Crystal & Space group & System & Functional & Result \\
\hline
YCuAs2 & C2/m & - & HSE06 & density of states within about 0.4 eV of the Fermi level 0.129 states/eV per atom \\
Ti12In3Sn & Pmmm & Cd-on-In substitution (Cd_In) (site 1 of 2), 1 in 6 & LDA & density of states within about 0.4 eV of the Fermi level 1.444 states/eV per atom \\
Ta4AuC2P & P-6m2 & neutral Au antisite on the Ta site (Au_Ta) (site 1 of 2), 32-atom cell & r2SCAN & density of states within about 0.4 eV of the Fermi level 0.386 states/eV per atom \\
TiNi2Te3 & P21/m & - & HSE06 & density of states within about 0.4 eV of the Fermi level 0.527 states/eV per atom \\
CrCoAl5 & P4/mmm & neutral Co vacancy, 28-atom cell & MVS & density of states within about 0.4 eV of the Fermi level 0.322 states/eV per atom; spin polarisation near the Fermi level -3.62 %; net spin moment of the cell 13.77 μB; largest spin moment on one atom 3.326 μB \\
Sr2Au4AgGa3 & C222 & neutral Ag antisite on the Ga site (Ag_Ga) (4-fold site), 30-atom cell & PBEsol & density of states within about 0.4 eV of the Fermi level 0.406 states/eV per atom \\
Ti2Mo4Si5 & C2/c & As-on-Si substitution (As_Si) (next to 6 Mo, 3 Si and 1 Ti), 1 in 20 & BEEF-vdW & density of states within about 0.4 eV of the Fermi level 0.655 states/eV per atom \\
SrAg8Ga4 & C2/m & neutral Ga vacancy (V_Ga), 26-atom cell & rev-vdW-DF2 & density of states within about 0.4 eV of the Fermi level 0.340 states/eV per atom \\
Hf3Te2 & I4/mmm & Ti-on-Hf substitution (Ti_Hf) (10-fold site), 16.7% Ti & HSE06+D3(BJ) & density of states within about 0.4 eV of the Fermi level 0.416 states/eV per atom \\
HfRu2FeC & P4/mmm & neutral Fe vacancy, 30-atom cell & vdW-DF-cx & density of states within about 0.4 eV of the Fermi level 0.643 states/eV per atom; spin polarisation near the Fermi level -11.25 %; net spin moment of the cell 1.418 μB; largest spin moment on one atom 0.504 μB \\
SrMn2Ge2 & Fmmm & - & optB86b-vdW & density of states within about 0.4 eV of the Fermi level 0.819 states/eV per atom; spin polarisation near the Fermi level -16.56 % \\
La2Mn3ZnGe4 & P-4m2 & - & r2SCAN & density of states within about 0.4 eV of the Fermi level 0.441 states/eV per atom; spin polarisation near the Fermi level -40.71 %; largest spin moment on one atom 3.900 μB \\